First-principles data

bare Mo(110) slab, reaction MoO2Cl2 → MoO2Cl* + Cl* at a full inhibitor layer of N,N-dimethylaniline (bound by PhNMe2 → C8H10N* + ½ H2; 2.0 per nm²), less one molecule per cell,, 1.54 nm² supercell, gas pressure 10 Pa | transition-state theory on rev-vdW-DF2//r2SCAN+rVV10 (remark: not checked against measurements; a lower path may exist; from a constrained structure, not a true saddle; its electronic state is in doubt; the top may be a constrained point on the way into the layer; with estimated vibrations) | log₁₀ of the net reaction rate per surface site (s⁻¹) at 250 °C, side reactions ignored -20.3 | log₁₀ of the net reaction rate per surface site (s⁻¹) at 400 °C, side reactions ignored -12.7 | log₁₀ of the net reaction rate per surface site (s⁻¹) at 550 °C, side reactions ignored -7.9
bare Ru(0001) slab, reaction HfCp(NMe2)3 → C11H22HfN3* + H* (by C-H scission; HfCp(NMe2)3 = (cyclopentadienyl)tris(dimethylamido)hafnium) at a full inhibitor layer of 1,3-dimethylimidazol-2-ylidene (bound by IMe → C5H7N2* + ½ H2; 3.8 per nm²), less one molecule per cell,, 1.57 nm² supercell, gas pressure 10 Pa | transition-state theory on optB88-vdW//r2SCAN+rVV10 (remark: not checked against measurements; a product has no bond to the surface, and might desorb; assumes that the H is carried off; with estimated vibrations) | log₁₀ of the net reaction rate per surface site (s⁻¹) at 150 °C, side reactions ignored -9.2 | log₁₀ of the net reaction rate per surface site (s⁻¹) at 250 °C, side reactions ignored -8.7 | log₁₀ of the net reaction rate per surface site (s⁻¹) at 350 °C, side reactions ignored -8.4